Simulation summary

## tolbachite (CuCl2) (C2/m)
r²SCAN+rVV10 results
calculated Eg^dir: 1.21 eV

## Cu2SO4 (P-42_1c, No. 114)
hybrid DFT (HSE06) results
calculated Eg^dir: 3.49 eV

## Cs2TlAlH6 (Fm-3m, No. 225)
hybrid DFT (HSE06) results
calculated Eg^dir: 2.67 eV
density ρ: 4.81 g cm⁻³
formation energy with respect to competing phases: 81 meV per atom

## KBr2Cl (P4/mmm, No. 123)
hybrid DFT (HSE06) results
calculated Eg^dir: 2.81 eV

## Ga3Po2Br5 (P1, No. 1)
hybrid DFT (HSE06) results
calculated Eg^dir: 2.27 eV

## zinc-blende CdSe
DFT (r2SCAN) results
calculated Eg^dir: 1.02 eV
measured: band gap 1.7 eV (zincblende, 300 K)

## NaCdSb (Pnma, No. 62)
hybrid DFT (HSE06) results
calculated Eg^dir: 0.61 eV

## Na4Ti11O24 (Cmcm)
DFT (r2SCAN) results
calculated Eg^dir: 3.36 eV

## CuBr (P4/nmm, No. 129)
hybrid DFT (HSE06) results
calculated Eg^dir: 2.61 eV
measured: CuBr (F-43m): band gap 3.08 eV (direct)

## Hg(NH2)Br (Pmma, No. 51)
hybrid DFT (HSE06) results
calculated Eg^dir: 3.55 eV

## GeF2 (P2_12_12_1, No. 19)
DFT (r2SCAN) results
calculated Eg^dir: 4.82 eV

## K2BaBiH (P4/mmm, No. 123)
hybrid DFT (HSE06) results
calculated Eg^dir: 1.16 eV

## Sr5Hg7Ti12O36 (Imm2, No. 44)
hybrid DFT (HSE06) results
calculated Eg^dir: 3.54 eV

## InSn2Cl5 (Aea2, No. 41)
hybrid DFT (HSE06) results
calculated Eg^dir: 3.50 eV
calculated fundamental gap including spin–orbit effects: 3.32 eV

## BaPbCl2F2 (P4mm, No. 99)
hybrid DFT (HSE06) results
calculated Eg^dir: 5.35 eV

## CsNaPdC2 (Pmm2, No. 25)
DFT (r2SCAN) results
calculated Eg^dir: 1.04 eV

## Li3VS4 (P-43m, No. 215)
hybrid DFT (HSE06) results
calculated Eg^dir: 3.26 eV

## LiGe2N3 (Cmc21)
hybrid DFT (HSE06) results
calculated Eg^dir: 2.97 eV

## Ag2SeI6 (C2/m, No. 12)
hybrid DFT (HSE06) results
calculated Eg^dir: 1.27 eV

## Tl3(SeO3)(OH) (R3m, No. 160)
DFT (r2SCAN) results
calculated Eg^dir: 2.20 eV

## LuBi2O4Cl (P4/mmm, No. 123)
hybrid DFT (HSE06) results
calculated Eg^dir: 2.72 eV

## InGa2AlSb4 (Pmn2_1, No. 31)
hybrid DFT (HSE06) results
calculated Eg^dir: 0.82 eV

## Pb2IBr2Cl (Pmc2_1, No. 26)
optB88-vdW results
calculated Eg^dir: 2.58 eV

## tetragonal NaTaO3 (P4/mbm)
DFT (r2SCAN) results
calculated Eg^dir: 3.20 eV
measured: NaTaO3 (orthorhombic perovskite, Pnma): band gap 4.0 eV

## CsBeF3 (Cmc21)
hybrid DFT (HSE06) results
calculated Eg^dir: 8.98 eV

## TlCuThTe3 (Cmcm, No. 63)
DFT (PBEsol) results
calculated Eg^dir: 1.06 eV

## K2Pb2Ge2O7 (P-3)
hybrid DFT (HSE06) results
calculated Eg^dir: 4.44 eV
density ρ: 5.31 g cm⁻³
formation energy with respect to competing phases: -50 meV per atom

## Ba(SH)2 (P2_1/m, No. 11)
hybrid DFT (HSE06) results
calculated Eg^dir: 4.54 eV

## Zn3O2(OH)2 (P-3m1, No. 164)
hybrid DFT (HSE06) results
calculated Eg^dir: 0.43 eV

## MgZnTe2 (Pmn2_1, No. 31)
hybrid DFT (HSE06) results
calculated Eg^dir: 2.71 eV

## Sc2Se3 (R-3m)
hybrid DFT (HSE06) results
calculated Eg^dir: 2.80 eV
measured: Sc2Se3 (Fddd): band gap 2.13 eV

## SnBrCl (Pnma, No. 62)
hybrid DFT (HSE06) results
calculated Eg^dir: 3.42 eV